diamond cubic silicon in Fd-3m, substitutional zinc, spin-polarized, total moment 2 μB at charge state 0 and 1 μB at charge state -1 / HISS (remark: the spin is unsure; such values missed their lab check) / classical (Franck-Condon) emission energy for radiative electron capture at charge 0: 0.79 eV / Franck-Condon photoionization energy for electron release from charge -1: 1.14 eV / E_em for hole capture at q = -1 (vertical, if radiative): 0.28 eV / vertical absorption energy for exciting a valence band electron to the defect at charge 0: 0.63 eV